Simulation summary

| compound | system | method | remark | binding energy of 2 Cl relative to free atoms (positive = bound), in charge state +2 before and after [eV] | binding energy of 2 Cl relative to free atoms (positive = bound), in charge state +1 before and after [eV] |
|---|---|---|---|---|---|
| regular Si–Si bond carrying 2 additional Cl atoms, near the SiO₂/Si(001) interface (structural model 2) | 1.9 Å deep in Si, measured from interface 1 | HISS | one site in one model; the defect moves or rebonds away from this site; its rebonding leaves an atom further out short of a bond; not checked against measurements | 4.78 | 4.89 |